HSE06 gives nickel substituting for zirconium in m-zirconium(IV) oxide (overall spin moment 1 μB when the defect charge is -1, 2 μB when it is -2) (remark: the host also self-traps holes; from an extrapolated curve; such barriers missed their lab check, and real ones can be far lower) a classical capture barrier from the configuration-coordinate curves (hole capture at charge -2) of 0.04 eV.
HISS predicts that nitrogen substituting for oxygen in HfZrO4 (hafnium zirconate) (Pc, no. 7) (at an O site coordinated by 2 Hf and 2 Zr (mean distance 2.19 Å), magnetic moment 0 μB in charge state +5 and 1 μB in charge state +4, metastable configuration in charge state +5) (remark: it has rearranged away from the named sites; one charge is never the lowest (negative U); an unsure charge correction; a lower structure may be missing; the host also self-traps holes; such barriers missed their lab check, and real ones can be far lower) has a classical capture barrier from the configuration-coordinate curves (hole capture at charge +4) of 0.13 eV and a Marcus capture barrier (hole capture at charge +4) of 0.13 eV.
HISS gives interstitial hydrogen complexed with silicon substituting for hafnium in monoclinic hafnium(IV) oxide (P21/c, no. 14) (overall spin moment 1 μB when the defect charge is 0, 0 μB when it is -1) (remark: one charge is never the lowest (negative U); one vibration describes it poorly; the host also self-traps holes; from an extrapolated curve; such barriers missed their lab check, and real ones can be far lower) a classical capture barrier from the configuration-coordinate curves (hole capture at charge -1) of 0.04 eV.
HISS predicts that aluminum substituting for titanium in tetragonal strontium titanium trioxide (I4/mcm, no. 140) (overall spin moment 1 μB when the defect charge is 0, 0 μB when it is -1) (remark: one charge is never the lowest (negative U); depends on the cell's size; may include a distortion of the host itself; such barriers missed their lab check, and real ones can be far lower) has a classical capture barrier from the configuration-coordinate curves (electron capture at charge 0) of 0.81 eV.
HSE06 gives interstitial hydrogen complexed with silicon substituting for aluminum in corundum (aluminum(III) oxide) (overall spin moment 0 μB when the defect charge is +2, 1 μB when it is +1) (remark: it has rearranged away from the named sites; one charge is never the lowest (negative U); the pair isn't bound at some charges; one vibration describes it poorly; from an extrapolated curve; such barriers missed their lab check, and real ones can be far lower) a classical capture barrier from the configuration-coordinate curves (electron capture at charge +2) of 0.42 eV and a Marcus capture barrier (electron capture at charge +2) of 0.23 eV.
r²SCAN predicts that interstitial hydrogen complexed with a silicon-site vacancy in zinc-blende SiGe (F-43m, no. 216) (atomically ordered alloy, net magnetization 1 μB/cell (q = 0), 2 μB/cell (q = -1)) (remark: the spin is unsure; such barriers missed their lab check, and real ones can be far lower) has a classical capture barrier from the configuration-coordinate curves (electron capture at charge 0) of 0.46 eV and a Marcus capture barrier (electron capture at charge 0) of 0.58 eV.
DD-r2SCAN gives nickel substituting for tin in tetragonal rutile tin(IV) oxide (μ_tot(q = 0) = 0 μB, μ_tot(q = -1) = 1 μB, q = -1 in a metastable atomic configuration) (remark: a lower electronic state was found; from an extrapolated curve; such barriers missed their lab check, and real ones can be far lower) a classical capture barrier from the configuration-coordinate curves (electron capture at charge 0) of 0.56 eV.
HSE06 predicts that interstitial O next to interstitial O in InGaZnO4 (P2/m) (with its cations ordered, net spin 0 μB at charge 0 and 1 μB at charge -1, in a metastable form at charge 0) (remark: a lower electronic state was found; it has rearranged away from the named sites; one charge is never the lowest (negative U); the pair isn't bound at some charges; one vibration describes it poorly; from an extrapolated curve; such barriers missed their lab check, and real ones can be far lower) has a classical capture barrier from the configuration-coordinate curves (electron capture at charge 0) of 1.04 eV, a Marcus capture barrier (electron capture at charge 0) of 0.53 eV and a Marcus capture barrier (hole capture at charge -1) of 0.10 eV.